amorphous In-Ga oxide (In:Ga = 1:5), O vacancy with one H 2.8 Å away (charge 0; as H on metal; the missing O was bonded to 1 In and 2 Ga; the metals nearest to the vacant site are Ga at 2.1 Å, In at 2.2 Å, Ga at 2.6 Å, In at 2.8 Å and Ga at 3.2 Å) / HSE06 on r2SCAN geometries (remark: not checked against measurements; a learned potential made the glass; this form is never the stable one in HSE06) / rms EPR linewidth ΔB_rms (whole pattern, In, Ga and H hyperfine structure) 493.0 mT / square root of the second central moment of the full EPR spectrum due to In, Ga and H hyperfine interactions without the nucleus contributing most 64.5 mT / spin-density participation ratio normalised to a cell of about 180 atoms 0.031
aluminium arsenide (F4̄3m, No. 216), stretched along [111] with all other stress components relaxed to a constant 4 GPa hydrostatic pressure, stress and strain in excess of their hydrostatic values / r2SCAN / volume change at 15% tensile strain 9.7 % / volume change at 17.5% tensile strain 11.8 % / volume change at 20% tensile strain 14.1 % / volume change at 22.5% tensile strain 16.5 %
In-Ga-O in the amorphous phase (In:Ga at. ratio 3:1), O atom (neighbours Ga at 1.78 Å (which has 3 O), In at 2.07 Å (6 O), In at 2.22 Å (6 O); H at 2.26 Å; 1.92 Å from the defect) at an O vacancy with one H 3.9 Å away (charge 0; as H on metal; the missing O was bonded to 1 In and 2 Ga; the metals nearest to the vacant site are Ga at 1.4 Å, In at 2.2 Å, In at 2.5 Å, In at 2.6 Å and In at 3.6 Å) / r2SCAN (remark: not checked against measurements; a learned potential made the glass; this form is never the stable one in HSE06) / A_iso(¹⁷O) -31.2 MHz / ¹⁷O HFC tensor principal value of least magnitude -11.6 MHz / intermediate-magnitude principal value of the ¹⁷O hyperfine tensor -12.6 MHz / largest-magnitude principal value of the ¹⁷O hyperfine tensor -69.3 MHz
loss of one F atom from adsorbed BF₂ to the Rh(100) surface, leaving BF* and F* / harmonic transition-state theory on RPBE//rev-vdW-DF2 / log10 k_fwd (s⁻¹) at 200 °C 3.2 / log10 k_fwd (s⁻¹) at 300 °C 4.7 / log10 k_fwd (s⁻¹) at 400 °C 5.9 / log10 of the reverse reaction rate per site in s⁻¹ at unit coverages and 300 °C 6.8
reaction of Sn(OH)(CH₃)₂(OSn(OH)₂(CH₃)) with H₂O₂ in water to yield Sn(OH)(CH₃)₂(OOH) and Sn(OH)₃(CH₃), undissociated solutes at 1 mol L⁻¹ in pure water, no explicit solvent molecules / r2SCAN-D4/SMD//B3LYP-D4 (remark: checked against only a few measurements) / reaction free energy at 25 °C -1.0 kJ/mol
bare monoclinic ZrO2(-111), band of the skeletal bend at N bonded to two C and two Zr (mixed with the rock of CH3 bonded to N; the higher in wavenumber of 2 such; one mode per cell) at the reacting site after the step SiMe3(NMe2) → SiMe3* + NMe2*, 1.3 nm² cell / r2SCAN+rVV10 (remark: not checked against measurements; the product may have lower forms) / per-cell infrared absorption intensity for light polarized normal to the surface 2.9 km/mol
o-hafnium dioxide (Pca2₁, No. 29), Hᵢ-F(O) associate, charge -1, spin 1/2, on the O site with 3 Hf at a mean 2.10 Å, about C1 symmetry, nucleus: O with 4 Hf at 2.10 to 2.24 Å, 3.93 Å from the atom with the most spin / DD-PBE0 on HSE06 geometries (remark: this charge is never the stable one; the electron may be partly the host's own) / ¹⁷O hyperfine coupling (A_xx + A_yy + A_zz)/3 -12.3 MHz / ¹⁷O anisotropic HFCC A_aniso (A∥ = A_iso + 2A_aniso) -3.69 MHz / nuclear quadrupole coupling constant of ¹⁷O -1.43 MHz / ∫(ρ↑ − ρ↓) dV over the atom's Voronoi cell 0.061 electrons
gallium(III) arsenide, Sn(Ga)-N(As) associate, charge 0, spin 1/2, about C3v symmetry, nucleus: As with 4 Ga at 2.46 Å, 8.27 Å from the atom with the most spin, mean of 3 alike / HSE06 (remark: the isotropic part lacks core polarization; in a test radical the isotropic part was over 25% off the all-electron value) / isotropic part of the ⁷⁵As hyperfine interaction 55.5 MHz / ⁷⁵As anisotropic hyperfine constant b (A∥ = a + 2b) 4.93 MHz
a Ge dangling bond (backed by two Si and one Ge) with added OH near the interface of SiO2 on relaxed Si0.75Ge0.25(001), 0.9 Å into the Si0.75Ge0.25 from interface 1 / TASK (remark: one site in one model; shallow levels aren't counted; a lower structure may be missing) / charge state with the lowest formation energy at every Fermi level in the Si₀.₇₅Ge₀.₂₅ gap 0.00 e
W diffusion along the (11-22)[1-100] symmetric tilt grain boundary in hcp Ru / r2SCAN (remark: this method missed its lab check) / relative energy of substitutional W, referenced to the most stable W state there 0.00 eV / relative energy of the substitutional W–vacancy pair on Ru sites, referenced to the most stable W state there 2.24 eV
α-cristobalite SiO2(101) with 4.9 single silanols per nm², reaction O-InMe2* + MeNH2 → O-InMe(NHMe)* + CH4 (co-reactant's ligand exchange; following O-H* + InMe3 → O-InMe2* + CH4; the grafted In is bonded to one O and one OH of the surface), 1.63 nm² cell / transition-state theory on HSE06-D3(BJ)//r2SCAN+rVV10 (remark: r2SCAN+rVV10 missed its lab check on barriers) / lg(k/s⁻¹) for passage over the barrier from the adsorbed state at 100 °C -3.4 / lg(k/s⁻¹) for passage over the barrier from the adsorbed state at 200 °C 0.0 / lg(k/s⁻¹) for passage over the barrier from the adsorbed state at 300 °C 2.1 / lg(k/s⁻¹) for passage over the barrier from the adsorbed state at 400 °C 3.7
reaction Mo(PhEt)2* → Mo(PhEt)* + PhEt* on Mo(321) precovered with 9.0 NH per nm², 1.67 nm² cell, PhEt: ethylbenzene / RPBE//rev-vdW-DF2 (remark: the saddle has no imaginary mode on a rigid slab; the layer rearranges into a higher form than its reference, and a lower one may exist; the search may have missed a lower arrangement of the layer; getting through the layer probably has a higher barrier; it binds differently on the clean surface) / change in transition-state energy from the clean surface, with both energies relative to the gas 5.41 eV